DFT results

the gas-phase reaction Al(CH3CH(CH2)CH3)2(EtCp) → AlH(CH3CH(CH2)CH3)(EtCp) + CH3C(CH2)CH3 / ωB97M(2)//PBE0-D3(BJ) (remark: the same calculation in ωB97M-V missed its lab check) / Δ_rH(298 K) 102.6 kJ/mol
gas-phase reaction CH3C(O)CHCCH2 → CH3CO + CH2CCH / r2SCAN+rVV10//PBE0-D3(BJ) (remark: not checked against measurements) / Δ_rH(298 K) 302.7 kJ/mol
the gas-phase reaction Ni(tmeda)Cl2 → Ni(tmeda)Cl + Cl, tmeda: tetramethylethylenediamine / PBE0-D3(BJ) (remark: not checked against measurements) / Δ_rH(298 K) 360.4 kJ/mol / entropy of reaction at 298 K and 1 bar 143 J/(mol K)
the gas-phase protolysis In(CH3)3 + HCOOH → In(HCOO)(CH3)2 + CH4 / r2SCAN-D4//ωB97X-D3(BJ) / Δ_rH(298 K) -172.2 kJ/mol
the gas-phase reaction GeMe3Et → GeHMe3 + C2H4 / ωB97M-V//PBE0-D3(BJ) (remark: not checked against measurements) / ΔH_rxn at 298 K 116.2 kJ/mol / reaction Gibbs free energy at 298 K and 1 bar 73 kJ/mol / reaction Gibbs free energy at 500 K and 1 bar 43 kJ/mol / reaction Gibbs free energy at 700 K and 1 bar 14 kJ/mol
the gas-phase protolysis HfI4 + CH3OH → Hf(CH3O)I3 + HI / r2SCAN-D4//ωB97X-D3(BJ) (remark: the same calculation in ωB97M-V missed its lab check on transition metals' reaction enthalpies) / Δ_rH(298 K) -27.0 kJ/mol
the gas-phase ligand exchange Nb(CH3)3Cl2 + Si2H6 → NbH(CH3)3Cl + SiH3SiH2Cl / PBE0-D3(BJ)//ωB97X-D3(BJ) (remark: not checked against measurements) / Δ_rH(298 K) 79.3 kJ/mol
the gas-phase reaction CHCCHCCCHCHO → CHCCHCCCH + HCO / ωB97M-V//PBE0-D3(BJ) (remark: not checked against measurements) / Δ_rH(298 K) 333.5 kJ/mol
gas-phase reaction Hf(CH3O)(MeCp)2(CH3) + HOSiH2OSiH2OH → Hf(OSiH2OSiH2OH)(CH3O)(MeCp)(CH3) + MeCpH, second reactant: a molecular model of a pair of neighbouring silanols; surface modeled: silica; MeCpH: 1-methylcyclopentadiene / r2SCAN-D4//ωB97X-D3(BJ) (remark: not checked against measurements; the new group bends back onto the metal, which a surface may not allow) / Δ_rH(298 K) -49.7 kJ/mol
gas-phase reaction SiH2Br2 → SiH2Br + Br / rev-vdW-DF2//PBE0-D3(BJ) (remark: not checked against measurements) / Δ_rH(298 K) 370.2 kJ/mol
the gas-phase reaction AlH2(CH3CH(CH3)O) → AlH(CH3CH(CH3)O) + H / rev-vdW-DF2//PBE0-D3(BJ) (remark: not checked against measurements) / Δ_rH(298 K) 342.4 kJ/mol
the gas-phase reaction Rh2Cl2(PF3)4 → Rh2Cl2(PF3)3 + PF3 / ωB97M-V//PBE0-D3(BJ) (remark: not checked against measurements) / Δ_rH(298 K) 196.8 kJ/mol
vapor-phase ligand metathesis of NbCl₅ with Zn(C₂H₅)₂ giving Nb(C₂H₅)Cl₄ and Zn(C₂H₅)Cl / PBE0-D3(BJ)//ωB97X-D3(BJ) (remark: not checked against measurements) / Δ_rH(298 K) -58.0 kJ/mol
gas-phase reaction IrH(PF3)4 + NH3 → Ir(NH2)(PF3)4 + H2 / ωB97M(2)//PBE0-D3(BJ) (remark: not checked against measurements; a species has a lower, rearranged form) / ΔH_rxn at 298 K 125.5 kJ/mol
gas-phase reaction Hf(CH3)2Cp2 + SiH3NHSiH3 → Hf(N(SiH3)2)(CH3)Cp2 + CH4, second reactant: a molecular model of an imide bridge; surface modeled: silicon nitride / ωB97M-V//ωB97X-D3(BJ) (remark: not checked against measurements) / Δ_rH(298 K) -122.5 kJ/mol / Gibbs free energy of reaction at 100 °C and 1 bar -101.6 kJ/mol / Gibbs free energy of reaction at 200 °C and 1 bar -95.8 kJ/mol / Gibbs free energy of reaction at 300 °C and 1 bar -89.8 kJ/mol / Gibbs free energy of reaction at 400 °C and 1 bar -83.6 kJ/mol
gas-phase reaction Ru(Me-amd)2(CO)2 → Ru(Me-amd)(CH3)(CO)2 + CH3NCNCH3, Me-amd: N,N'-dimethylacetamidinate / PBE0-D3(BJ) (remark: not checked against measurements) / Δ_rH(298 K) 207.6 kJ/mol / entropy of reaction at 298 K and 1 bar 209 J/(mol K)
gas-phase reaction Si(CH3)3(N(CH3)2) + Si(OH)(CH3)(OSiH3)2 → Si(CH3)(OSiH3)2(OSi(CH3)3) + HN(CH3)2, second reactant: a molecular model of a silanol beside a methyl; surface modeled: a low-k organosilicate / r2SCAN-D4//ωB97X-D3(BJ) (remark: not checked against measurements) / Δ_rH(298 K) -77.7 kJ/mol
gas-phase reaction InCl2(NMe2) → InHCl2 + MeN=CH2 / ωB97M-V//PBE0-D3(BJ) (remark: not checked against measurements) / ΔH_rxn at 298 K 90.6 kJ/mol / reaction Gibbs free energy at 298 K and 1 bar 42 kJ/mol / reaction Gibbs free energy at 500 K and 1 bar 5 kJ/mol / reaction Gibbs free energy at 700 K and 1 bar -31 kJ/mol
gas-phase reaction ZrBr4 + NH3 → ZrBr3(NH2) + HBr / ωB97M(2)//PBE0-D3(BJ) (remark: not checked against measurements) / ΔH_rxn at 298 K 81.1 kJ/mol
gas-phase reaction Sn(OMe)4 + NH3 → Sn(NH2)(OMe)3 + MeOH / CCSD(T)//PBE0-D3(BJ) (remark: not checked against measurements) / ΔH_rxn at 298 K 15.0 kJ/mol
the gas-phase reaction Ru(EtCp)Et(CO)2 + NH3 → Ru(EtCp)(NH2)(CO)2 + C2H6 / ωB97M-V//PBE0-D3(BJ) (remark: not checked against measurements) / ΔH_rxn at 298 K 17.3 kJ/mol / reaction Gibbs free energy at 298 K and 1 bar 14 kJ/mol / reaction Gibbs free energy at 500 K and 1 bar 10 kJ/mol / reaction Gibbs free energy at 700 K and 1 bar 7 kJ/mol
gas-phase reaction Hf(N(CH3)2)3Cp + cyclo[NHSiH2NHSiH2] → Hf(cyclo[NSiH2NHSiH2])(N(CH3)2)3 + CpH, second reactant: a molecular model of a silazane ring of two Si; surface modeled: silicon nitride / ωB97M-V//ωB97X-D3(BJ) (remark: not checked against measurements; a structure keeps a stray imaginary mode) / Δ_rH(298 K) 51.1 kJ/mol / Gibbs free energy of reaction at 100 °C and 1 bar 41.2 kJ/mol / Gibbs free energy of reaction at 200 °C and 1 bar 39.7 kJ/mol / Gibbs free energy of reaction at 300 °C and 1 bar 38.5 kJ/mol / Gibbs free energy of reaction at 400 °C and 1 bar 37.5 kJ/mol
gas-phase reaction Sc(Me-amd)Cp2 → Sc(CH3NC(CH2)NCH3)Cp + CpH, Me-amd: N,N'-dimethylacetamidinate / CCSD(T)//PBE0-D3(BJ) (remark: not checked against measurements) / Δ_rH(298 K) 301.4 kJ/mol
the gas-phase reaction CF4 → CF3 + F / r2SCAN+rVV10//PBE0-D3(BJ) / Δ_rH(298 K) 528.7 kJ/mol